First-principles data

C34H24Te2 [C2/c] / DFT (LDA) (remark: doubtful: it includes the strain energy of another functional's geometry) / formation energy 0.09 eV/atom